According to r2SCAN+U+rVV10, NaPbCu2Cl6 [P1] has a ΔEf of -1.2 eV atom⁻¹.